First-principles data

[r²SCAN] amorphous In-Ga-Zn-O (In:Ga:Zn = 4:1:1), In atom (bonded to 5 O; 3.31 Å from the defect) at an O vacancy with one H 2.6 Å away (charge -1; as H on metal; the missing O was bonded to 3 In and 1 Zn; the metals nearest to the vacant site are Ga at 1.7 Å, In at 1.7 Å, In at 2.5 Å, In at 2.9 Å and Zn at 3.2 Å) (remark: not checked against measurements; a learned potential made the glass; metals trap two of the electrons, and in HSE06 such forms are almost never as stable as charge +1; without the cell's charged background, about 0.2 eV higher per unit of positive charge; with the core hole its sign may differ): initial-state chemical shift of the In 1s binding energy from its mean in the defect-free film = -0.39 eV, change in the atom's initial-state In 1s binding energy on introducing the defect = -0.05 eV
[r²SCAN] amorphous In-Zn oxide (In:Zn = 1:2), In atom (bonded to 4 O; to 5 O without the defect; 2.44 Å from the defect) at an O vacancy (charge +2; the missing O was bonded to 1 In and 3 Zn; nearest metals Zn at 2.3 Å, In at 2.4 Å, Zn at 2.8 Å, Zn at 2.9 Å and Zn at 3.0 Å) (remark: not checked against measurements; a learned potential made the glass; without the cell's charged background, about 0.2 eV higher per unit of positive charge; with the core hole its sign may differ): initial-state chemical shift of the In 1s binding energy from its mean in the defect-free film = 0.63 eV, change in the atom's initial-state In 1s binding energy on introducing the defect = 0.49 eV
[r²SCAN] a-In-Ga-O (cation ratio In:Ga = 3:1), In atom (bonded to 5 O; to 6 O without the defect; 3.01 Å from the defect) at interstitial H (charge -1; as H on metal; nearest metals In at 1.7 Å, In at 2.0 Å, In at 3.0 Å, In at 3.3 Å and In at 3.4 Å) (remark: not checked against measurements; a learned potential made the glass; usually not the lowest form at this charge; without the cell's charged background, about 0.2 eV higher per unit of positive charge; with the core hole its sign may differ): initial-state chemical shift of the In 1s binding energy from its mean in the defect-free film = 0.15 eV, change in the atom's initial-state In 1s binding energy on introducing the defect = 0.12 eV
[r²SCAN] amorphous In2O3, In atom (bonded to 5 O; to 6 O without the defect; 3.89 Å from the defect) at interstitial H (charge -1; as a hydroxyl; nearest metals In at 2.5 Å, In at 2.6 Å, In at 2.6 Å, In at 2.7 Å and In at 3.0 Å) (remark: not checked against measurements; a learned potential made the glass; it may ionize in a larger cell; metals trap two of the electrons, and in HSE06 such forms are almost never as stable as charge +1; includes a lasting rearrangement of the glass; without the cell's charged background, about 0.2 eV higher per unit of positive charge; with the core hole its sign may differ): initial-state chemical shift of the In 1s binding energy from its mean in the defect-free film = -0.07 eV, change in the atom's initial-state In 1s binding energy on introducing the defect = 0.00 eV
[r²SCAN] amorphous In-Ga-Zn-O (In:Ga:Zn = 5:1:3), In atom (bonded to 5 O; 3.08 Å from the defect) at interstitial H (charge -1; as a hydroxyl; nearest metals Zn at 2.6 Å, In at 2.6 Å, Ga at 2.6 Å, Zn at 2.6 Å and Ga at 2.7 Å) (remark: not checked against measurements; a learned potential made the glass; it may ionize in a larger cell; metals trap two of the electrons, and in HSE06 such forms are almost never as stable as charge +1; includes a lasting rearrangement of the glass; without the cell's charged background, about 0.2 eV higher per unit of positive charge; with the core hole its sign may differ): initial-state chemical shift of the In 1s binding energy from its mean in the defect-free film = 0.27 eV, change in the atom's initial-state In 1s binding energy on introducing the defect = 0.03 eV
[r²SCAN] amorphous In-Ga-Zn-O (In:Ga:Zn = 2:1:2), In atom (neighbours O at 2.03, 2.07, 2.08 and 2.11 Å; nearest metal Ga at 3.32 Å; 2.54 Å from the defect) at interstitial H (charge +1; as a hydroxyl; nearest metals In at 2.5 Å, In at 2.5 Å, In at 2.7 Å, Zn at 3.0 Å and In at 3.3 Å) (remark: not checked against measurements; a learned potential made the glass; without the cell's charged background, about 0.2 eV higher per unit of positive charge; with the core hole its sign may differ): initial-state chemical shift of the In 1s binding energy from its mean in the defect-free film = 0.55 eV, change in the atom's initial-state In 1s binding energy on introducing the defect = 0.41 eV
[r²SCAN] a-In-Ga-O (cation ratio In:Ga = 1:1), In atom (bonded to 5 O and 1 H; to 6 O without the defect; 2.06 Å from the defect) at an O vacancy holding two H (charge 0; as two H on metals; the missing O was bonded to 2 In and 1 Ga; nearest metals Ga at 1.7 Å, In at 2.2 Å, In at 2.2 Å, In at 3.6 Å and Ga at 3.7 Å) (remark: not checked against measurements; a learned potential made the glass; with the core hole its sign may differ): initial-state chemical shift of the In 1s binding energy from its mean in the defect-free film = 0.58 eV, change in the atom's initial-state In 1s binding energy on introducing the defect = 0.43 eV
[r²SCAN] amorphous In-Ga-Zn-O (In:Ga:Zn = 3:2:1), In atom (bonded to 5 O; 3.25 Å from the defect) at an O vacancy holding one H (charge +1; as H on metal; the missing O was bonded to 3 In; nearest metals In at 2.0 Å, In at 2.5 Å, In at 3.2 Å, In at 3.3 Å and Ga at 3.5 Å) (remark: not checked against measurements; a learned potential made the glass; without the cell's charged background, about 0.2 eV higher per unit of positive charge; with the core hole its sign may differ): initial-state chemical shift of the In 1s binding energy from its mean in the defect-free film = 0.39 eV, change in the atom's initial-state In 1s binding energy on introducing the defect = 0.14 eV
[r²SCAN] a-In-Ga-O (cation ratio In:Ga = 1:2), In atom (bonded to 5 O; 3.04 Å from the defect) at interstitial H (charge -1; as a hydroxyl; nearest metals Ga at 2.4 Å, Ga at 2.6 Å, In at 2.6 Å, Ga at 2.7 Å and In at 3.0 Å) (remark: not checked against measurements; a learned potential made the glass; metals trap two of the electrons, and in HSE06 such forms are almost never as stable as charge +1; without the cell's charged background, about 0.2 eV higher per unit of positive charge; with the core hole its sign may differ): initial-state chemical shift of the In 1s binding energy from its mean in the defect-free film = 0.27 eV, change in the atom's initial-state In 1s binding energy on introducing the defect = 0.21 eV
[r²SCAN] a-In-Ga-O (cation ratio In:Ga = 2:1), In atom (bonded to 6 O; 3.01 Å from the defect) at interstitial H (charge +1; as a hydroxyl; nearest metals Ga at 2.3 Å, In at 2.4 Å, Ga at 2.6 Å, In at 3.0 Å and In at 3.4 Å) (remark: not checked against measurements; a learned potential made the glass; without the cell's charged background, about 0.2 eV higher per unit of positive charge; with the core hole its sign may differ): initial-state chemical shift of the In 1s binding energy from its mean in the defect-free film = -0.37 eV, change in the atom's initial-state In 1s binding energy on introducing the defect = 0.09 eV
[r²SCAN] a-In-Zn-O (cation ratio In:Zn = 2:1), In atom (neighbours O at 2.15, 2.16, 2.26, 2.26, 2.29 and 2.35 Å; nearest metal In at 3.12 Å), defect-free, quenched sample 5 (remark: not checked against measurements; a learned potential made the glass): initial-state chemical shift of the In 1s binding energy from its mean in the defect-free film = 0.20 eV
[r²SCAN] a-In-Zn-O (cation ratio In:Zn = 5:1), In atom (bonded to 5 O; 3.24 Å from the defect) at an O vacancy holding two H (charge +2; as one H on metal and a hydroxyl; the missing O was bonded to 2 In and 1 Zn; nearest metals Zn at 1.9 Å, In at 2.3 Å, In at 2.5 Å, Zn at 2.7 Å and In at 3.4 Å) (remark: not checked against measurements; a learned potential made the glass; without the cell's charged background, about 0.2 eV higher per unit of positive charge; with the core hole its sign may differ): initial-state chemical shift of the In 1s binding energy from its mean in the defect-free film = 0.33 eV, change in the atom's initial-state In 1s binding energy on introducing the defect = -0.03 eV
[r²SCAN] amorphous In-Ga-Zn oxide (In:Ga:Zn = 3:1:2), In atom (bonded to 5 O and 1 H; to 6 O without the defect; 2.18 Å from the defect) at interstitial H (charge -1; as H on metal; nearest metals Zn at 1.7 Å, In at 1.9 Å, In at 2.2 Å, In at 2.8 Å and In at 3.2 Å) (remark: not checked against measurements; a learned potential made the glass; usually not the lowest form at this charge; without the cell's charged background, about 0.2 eV higher per unit of positive charge; with the core hole its sign may differ): initial-state chemical shift of the In 1s binding energy from its mean in the defect-free film = -0.07 eV, change in the atom's initial-state In 1s binding energy on introducing the defect = 0.22 eV
[r²SCAN] amorphous In-Ga-Zn-O (In:Ga:Zn = 2:3:1), In atom (bonded to 6 O; 3.13 Å from the defect) at interstitial H (charge -1; as a hydroxyl; nearest metals Ga at 2.3 Å, In at 2.7 Å, In at 2.8 Å, In at 3.1 Å and Ga at 3.2 Å) (remark: not checked against measurements; a learned potential made the glass; it may ionize in a larger cell; metals trap two of the electrons, and in HSE06 such forms are almost never as stable as charge +1; without the cell's charged background, about 0.2 eV higher per unit of positive charge; with the core hole its sign may differ): initial-state chemical shift of the In 1s binding energy from its mean in the defect-free film = 0.26 eV, change in the atom's initial-state In 1s binding energy on introducing the defect = -0.21 eV
[r²SCAN] amorphous In-Ga-Zn-O (In:Ga:Zn = 2:1:3), In atom (neighbours O at 2.10, 2.12, 2.20 and 2.28 Å; H at 1.79 Å; nearest metal Ga at 3.15 Å; 1.79 Å from the defect) at an O vacancy holding one H (charge -1; as H on metal; the missing O was bonded to 2 In and 2 Zn; nearest metals Zn at 1.7 Å, In at 1.8 Å, Zn at 2.0 Å, In at 2.4 Å and In at 3.5 Å) (remark: not checked against measurements; a learned potential made the glass; it may ionize in a larger cell; metals trap two of the electrons, and in HSE06 such forms are almost never as stable as charge +1; without the cell's charged background, about 0.2 eV higher per unit of positive charge; with the core hole its sign may differ): initial-state chemical shift of the In 1s binding energy from its mean in the defect-free film = 0.10 eV, change in the atom's initial-state In 1s binding energy on introducing the defect = 0.03 eV
[r²SCAN] amorphous In-Ga-Zn-O (In:Ga:Zn = 5:1:6), In atom (bonded to 4 O; to 5 O without the defect; 3.52 Å from the defect) at two interstitial H from a split H2 (charge 0; as one H on metal and a hydroxyl; the metals nearest to either H are Zn at 1.7 Å, Zn at 1.8 Å, In at 2.7 Å, Zn at 2.7 Å and Zn at 2.7 Å) (remark: not checked against measurements; a learned potential made the glass; with the core hole its sign may differ): initial-state chemical shift of the In 1s binding energy from its mean in the defect-free film = 0.17 eV, change in the atom's initial-state In 1s binding energy on introducing the defect = 0.00 eV
[r²SCAN] amorphous In-Ga-Zn-O (In:Ga:Zn = 10:1:1), In atom (bonded to 6 O; 3.78 Å from the defect) at an O vacancy holding one H (charge -1; as H on metal; the missing O was bonded to 4 In; nearest metals In at 2.0 Å, In at 2.4 Å, Zn at 2.6 Å, In at 2.8 Å and In at 2.8 Å) (remark: not checked against measurements; a learned potential made the glass; it may ionize in a larger cell; metals trap two of the electrons, and in HSE06 such forms are almost never as stable as charge +1; includes a lasting rearrangement of the glass; without the cell's charged background, about 0.2 eV higher per unit of positive charge; with the core hole its sign may differ): initial-state chemical shift of the In 1s binding energy from its mean in the defect-free film = 0.23 eV, change in the atom's initial-state In 1s binding energy on introducing the defect = 0.35 eV
[r²SCAN] amorphous In-Zn oxide (In:Zn = 1:3), In atom (bonded to 6 O; 3.94 Å from the defect) at an O vacancy (charge +2; the missing O was bonded to 1 In and 4 Zn; nearest metals Zn at 2.0 Å, Zn at 2.1 Å, Zn at 2.3 Å, In at 2.4 Å and Zn at 3.0 Å) (remark: not checked against measurements; a learned potential made the glass; includes a lasting rearrangement of the glass; without the cell's charged background, about 0.2 eV higher per unit of positive charge; with the core hole its sign may differ): initial-state chemical shift of the In 1s binding energy from its mean in the defect-free film = -0.07 eV, change in the atom's initial-state In 1s binding energy on introducing the defect = 0.00 eV
[r²SCAN] amorphous In-Ga-Zn-O (In:Ga:Zn = 2:1:1), In atom (neighbours O at 2.17, 2.19, 2.20, 2.24 and 2.26 Å; H at 1.87 Å; nearest metal Ga at 3.15 Å; 1.87 Å from the defect) at an O vacancy with one H 2.2 Å away (charge -1; as H on metal; the missing O was bonded to 1 In and 2 Ga; the metals nearest to the vacant site are Ga at 1.0 Å, Ga at 1.8 Å, In at 2.7 Å, In at 3.0 Å and Zn at 3.4 Å) (remark: not checked against measurements; a learned potential made the glass; metals trap two of the electrons, and in HSE06 such forms are almost never as stable as charge +1; without the cell's charged background, about 0.2 eV higher per unit of positive charge; with the core hole its sign may differ): initial-state chemical shift of the In 1s binding energy from its mean in the defect-free film = 0.10 eV, change in the atom's initial-state In 1s binding energy on introducing the defect = -0.34 eV
[r²SCAN] amorphous In-Ga-Zn-O (In:Ga:Zn = 3:1:1), In atom (bonded to 5 O; 3.23 Å from the defect) at an O vacancy with one H 3.9 Å away (charge -1; as H on metal; the missing O was bonded to 2 In and 1 Zn; the metals nearest to the vacant site are Ga at 1.1 Å, Zn at 1.8 Å, Zn at 2.0 Å, In at 3.3 Å and Zn at 3.4 Å) (remark: not checked against measurements; a learned potential made the glass; it may ionize in a larger cell; metals trap two of the electrons, and in HSE06 such forms are almost never as stable as charge +1; without the cell's charged background, about 0.2 eV higher per unit of positive charge; with the core hole its sign may differ): initial-state chemical shift of the In 1s binding energy from its mean in the defect-free film = 0.05 eV, change in the atom's initial-state In 1s binding energy on introducing the defect = 0.27 eV
[r²SCAN] amorphous In-Ga-Zn-O (In:Ga:Zn = 1:3:2), In atom (bonded to 6 O; 3.67 Å from the defect) at an O vacancy holding one H (charge +1; as H on metal; the missing O was bonded to 2 Ga and 1 Zn; nearest metals Ga at 1.8 Å, Ga at 1.9 Å, Zn at 2.2 Å, Ga at 2.9 Å and Zn at 3.4 Å) (remark: not checked against measurements; a learned potential made the glass; without the cell's charged background, about 0.2 eV higher per unit of positive charge; with the core hole its sign may differ): initial-state chemical shift of the In 1s binding energy from its mean in the defect-free film = -0.02 eV, change in the atom's initial-state In 1s binding energy on introducing the defect = 0.05 eV
[r²SCAN] amorphous In-Ga-Zn-O (In:Ga:Zn = 1:2:1), In atom (with a share of the trapped electrons; neighbours O at 2.11, 2.22 and 2.59 Å; nearest metal Zn at 2.64 Å; 3.1 Å from the defect) at interstitial H (charge -1; as a hydroxyl; nearest metals In at 2.6 Å, In at 2.6 Å, Ga at 2.7 Å, Ga at 2.8 Å and Ga at 3.0 Å) (remark: not checked against measurements; a learned potential made the glass; metals trap two of the electrons, and in HSE06 such forms are almost never as stable as charge +1; includes a lasting rearrangement of the glass; without the cell's charged background, about 0.2 eV higher per unit of positive charge; with the core hole its sign may differ): initial-state chemical shift of the In 1s binding energy from its mean in the defect-free film = 0.76 eV, change in the atom's initial-state In 1s binding energy on introducing the defect = 1.07 eV